Calculated properties

clean Si(111)(2×2), adatom–rest-atom model, C atom (bonded to 3 H and C; one of 2 alike) of intact adsorbed acetylacetone (enol), at a coverage of 0.65/nm² by r2SCAN on r2SCAN+rVV10 geometries (remark: the real surface's full reconstruction is left out; at best metastable, as a reacted form is lower) → ground-state Bader charge of C 0.02 e, C Bader charge (core-hole state, incl. hole charge) -1.11 e, screening electrons gained by the adsorbate with the core hole (Bader count, which overstates charge transfer) 0.25, full span of initial-state C 1s XPS shifts within the set of like atoms (highest − lowest) 0.13 eV
pristine rutile SnO2(110), etch step *SnF + HF(g) → *SnF-F + H (on 1 O) (HF splitting its H-F bond; once the site has reacted with 1 HF), in-plane cell area of 1.29 nm² by r2SCAN+rVV10 (remark: sensitive to the slab's thickness; charges from the smooth valence density) → Bader charge of the reacting Sn atom at the transition state 2.61 e, Bader charge of the reacting O atom at the transition state -1.23 e, Bader charge of the reacting F atom at the transition state -0.81 e, Bader charge of the reacting H atom at the transition state 0.74 e
GaN(0001):Cl (3 Cl per 4 top Ga), top Ga atom (originally bonded to 3 N and 2 Cl) carrying 1 tfac (the surface has 1 Cl fewer; tfac = trifluoroacetylacetonate), cell area 1.05 nm² by r2SCAN+rVV10 (remark: the polar slab has an unscreened field) → Bader charge of the Ga atom 1.77 e, total Bader charge on the ligands -0.71 e, distance the Ga atom is displaced outwards 0.01 Å, shortest surface bond of the Ga atom 1.95 Å, remaining surface coordination of the Ga atom, ligands excluded 3
amorphous WO3, reaction W-O + HBr → W-Br + H-O of one molecule with one W-O bond, at one 2.02 Å bond picked for a low transition state, with the attacked W bonded to 5 O, and the leaving O to 2 W at an angle of 145° to the bond by r2SCAN on r2SCAN+rVV10 geometries (remark: the same calculation in r2SCAN+rVV10 missed its lab check on reaction energies; a learned potential made the glass; other bonds change too; its cells are open ones, with large voids; the search is unsure in glasses with a metal; the molecule splits at another bond first; the attacked bond doesn't fully break) → product-state energy with the free molecule plus empty glass as the zero of energy (negative = more stable) -0.54 eV
polar orthorhombic (Pca21) Hf0.5Zr0.5O2 with Tm on 6.25% of the cation sites and compensating vacancies on 1.56% of the O sites, stress-free, one quasi-random Hf15Zr15Tm2O63 cell by DFT-r2SCAN (remark: not checked against measurements) → bulk modulus (Voigt–Reuss–Hill average) 209 GPa, isotropic aggregate shear modulus, (G_V + G_R)/2 103 GPa
h-BN (P63/mmc), B on N's site next to O on N's site, at the measured lattice, charge +1 by DFT-r2SCAN (remark: such values missed their lab check) → initial-state N 1s ΔBE referenced to the defect-free host (1 atom, distance to defect center 2.2 Å, algebraic minimum over 2 nonequivalent sites at that distance) 1.19 eV, initial-state N 1s core-level shift (CLS, binding-energy scale) from pristine bulk for one atom in the shell 2.2 Å from the defect center, higher in value of the shell's 2 site classes 1.30 eV, initial-state N 1s ΔBE referenced to the defect-free host (1 atom, distance to defect center 3.3 Å, algebraic minimum over 2 nonequivalent sites at that distance) 1.28 eV, initial-state N 1s core-level shift (CLS, binding-energy scale) from pristine bulk for one atom in the shell 3.3 Å from the defect center, higher in value of the shell's 2 site classes 1.34 eV, average change in nitrogen 1s binding energy from its perfect-crystal value for 2 atoms 3.4 Å from the defect center (initial-state approximation) 0.63 eV, initial-state shift in N 1s core-electron binding energy (ΔCEBE) from its perfect-crystal value, for a single atom 3.7 Å from the defect center 1.22 eV
pristine anatase TiO2(001), etch step *TiBr2 + HBr(g) → *TiBr2-Br + H (on 1 O), where Br is shared with Ti (HBr splitting its H-Br bond; once the site has reacted with 2 HBr), cell area 1.28 nm² by transition-state theory on HSE06-D3(BJ)//r2SCAN+rVV10 (remark: not checked against measurements; the reference surface relaxed to a lower form; the surface is metastable, as it has a lower form) → lg(r/s⁻¹) per free surface site at 25 °C, starting from the gas at a pressure of 1 Torr -8.8, lg(r/s⁻¹) per free surface site at 250 °C, starting from the gas at a pressure of 1 Torr -4.0, lg(r/s⁻¹) per free surface site at 600 °C, starting from the gas at a pressure of 1 Torr -1.3, log10 k (k in s⁻¹) at 25 °C, starting from the adsorbed state -4.1, log10 k (k in s⁻¹) at 250 °C, starting from the adsorbed state 2.7, log10 k (k in s⁻¹) at 600 °C, starting from the adsorbed state 6.3
(10-10) face of α-quartz SiO2 carrying 7.6 vicinal silanol groups per nm², etch step (*O)2SiF2 + HF(g) + HF(g) → (*O)SiF3 + *OH + HF(g) (HF breaking the Si-O back bond, with a second HF as the proton's relay; once the site has reacted with 1 HF), in-plane cell area of 1.31 nm² by HSE06-D3(BJ)//r2SCAN+rVV10 (remark: not checked against measurements) → total adsorption energy of the two co-adsorbed reactants (negative for exothermic adsorption) -1.23 eV, E_rxn (non-interacting products minus non-interacting reactants) 0.11 eV, rxn energy (sep. reactants → sep. products, best site found) -0.48 eV, ΔE (separated reactants → adsorbed products) -0.12 eV
IrF6 adsorbed on Si-terminated IrSi(011) (axes b < a < c) with 7.6 Cl per nm² adsorbed beforehand, A = 1.57 nm² by RPBE//rev-vdW-DF2 (remark: the same calculation in rev-vdW-DF2 missed its lab check on clean surfaces; it may split as it lands) → adsorption energy difference from the bare surface (positive if weaker) 3.04 eV
Ru(0001)-p(2×2)-O (θ = 1/4, hcp sites), N atom (bonded to 2 C and Hf; N-C 1.45 to 1.46 Å, N-Hf 2.06 Å) of intact adsorbed Hf(NEt2)4, at a coverage of 0.57/nm² by r2SCAN ΔSCF on r2SCAN+rVV10 geometries (remark: its lab check passed, but had no case like this; a charge-transfer final state, so the main line may lie higher) → E_B(N 1s) (E_F = 0, calibrated to one experimental line) 397.05 eV
the gas-phase protolysis TaH3Cp2 + CH3CH2OH → TaH3(CH3CH2O)Cp + CpH by ωB97M-V//ωB97X-D3(BJ) → Eckart tunnelling factor κ at 100 °C for the highest TS 2.3, Eckart tunnelling factor κ at 200 °C for the highest TS 1.6, Eckart tunnelling factor κ at 300 °C for the highest TS 1.4, Eckart tunnelling factor κ at 400 °C for the highest TS 1.3
cuprite (cuprous oxide), Cu-site Mg paired with a Cu-site vacancy, charge 0, atom: O with 3 Cu at 1.86 Å and 1 Mg at 2.00 Å, 1.6 Å from the defect by DFT-r2SCAN → ground-state Bader charge of O -1.20 e, change in O Bader charge relative to the perfect crystal -0.10 e